First-principles data

BaSrHfTiO6 [Pmmm] by SevenNet-0 (machine-learned potential) (remark: doubtful: the cell and its end members may not have kept one structure) => energy of mixing from BaSrTi2O6 and BaSrHf2O6 in the P4/mmm structure 10.43 meV/atom